{"formula": "TcOsBiO6", "sg": "P312, #149", "xc": "DFT-r2SCAN", "maximum local magnetic moment [μB]": 1.60, "spontaneous magnetization [T]": 0.00}
{"formula": "SnCuPd", "sg": "P6_3/mmc, #194", "case": "compare: mixture", "xc": "DFT-PBEsol", "PBEsol equilibrium volume [A^3/atom]": 15.98, "energy of formation ΔEf (GGA-PBEsol) [eV atom⁻¹]": -0.223}
{"formula": "ReBa3O2N3", "sg": "C2/m, #12", "xc": "DFT-r2SCAN", "enthalpy of formation [eV atom⁻¹]": -1.72}
{"formula": "YOBr", "sg": "R-3m, #166", "xc": "derived from G0W0 with the Bethe-Salpeter equation (from r2SCAN)", "computed absolute difference between the optical band gap and 5.2 eV [eV]": 0.30}
{"formula": "ZnCdLi2P2", "sg": "P3m1, #156", "xc": "DFT-HSE06", "computed band gap [eV]": 1.57}
{"formula": "Al2CeLaO6", "sg": "R32, #155", "xc": "DFT-r2SCAN", "volume per atom [A^3/atom]": 10.8}
{"formula": "cubic perovskite PbRbF3", "xc": "DFT-r2SCAN", "volume per atom [A^3/atom]": 22.1}
{"formula": "Rb4PdSb4", "sg": "C2/m", "xc": "r2SCAN+rVV10", "enthalpy of formation [eV atom⁻¹]": -0.52}
{"formula": "As4TeSe5", "sg": "P-1, #2", "xc": "r2SCAN+rVV10", "density [g/cm^3]": 5.07, "E_compound − E_competing phases [meV/atom]": -1, "atomization energy per atom [eV atom⁻¹]": 2.94}
{"formula": "γ-CuBr", "sg": "F-43m", "xc": "DFT-r2SCAN", "electronic part of the relative permittivity at the r²SCAN level": 5.12, "expt.": "electronic permittivity = 4.4"}
{"formula": "K2Zn3Se4", "sg": "C222", "xc": "DFT-HSE06", "enthalpy of formation [eV atom⁻¹]": -1.01}
{"formula": "AgTlF6", "sg": "P-1, #2", "xc": "AFQMC on cohesion (against r2SCAN)", "AFQMC correction to the cohesive energy [eV atom⁻¹]": -0.14}
{"formula": "V2ThO7", "sg": "R-3m, #166", "xc": "r2SCAN+U", "net magnetic moment μ [μ_B/atom]": 0.00}
{"formula": "Co5Y3", "sg": "Cmcm, #63", "xc": "DFT-PBE", "enthalpy of formation [eV atom⁻¹]": -0.16}
{"formula": "AuCu4Sc", "sg": "F-43m, #216", "xc": "DFT-r2SCAN", "B0 [GPa]": 145}
{"formula": "AgPaS3", "sg": "Cmcm", "xc": "DFT-r2SCAN", "density [g/cm^3]": 6.74, "E_compound − E_competing phases [meV/atom]": -18, "atomization energy per atom [eV atom⁻¹]": 4.91}